Computed values

(101) surface of α-cristobalite SiO2 with 4.9 Q³ silanols per nm², reaction O-SiH2(NHtBu)* + H2O2 → O-SiH(NHtBu)(OH)* + H2O (oxidant's insertion; following O-H* + SiH2(NHtBu)2 → O-SiH2(NHtBu)* + tBuNH2; the grafted Si is bonded to one O of the surface), in-plane supercell area of 1.63 nm² by transition-state theory on RPBE//r2SCAN+rVV10 (remark: not checked against measurements) => log10(r/s⁻¹) per free site from the gas at 1 Torr and 100 °C -10.5, log10(r/s⁻¹) per free site from the gas at 1 Torr and 200 °C -8.1, log10(r/s⁻¹) per free site from the gas at 1 Torr and 300 °C -6.5, log10(r/s⁻¹) per free site from the gas at 1 Torr and 400 °C -5.3, base-10 logarithm of the forward reaction rate constant (s⁻¹) from the adsorbed complex at 100 °C -3.1, base-10 logarithm of the forward reaction rate constant (s⁻¹) from the adsorbed complex at 200 °C 0.1